DFT results

AM05 run on Nb2V3Ru [Cmmm] (remark: doubtful: it includes the strain energy of another functional's geometry) finished: enthalpy of mixing ΔH_mix from the Cmmm end members Nb5Ru and V5Ru = 55.82 meV/atom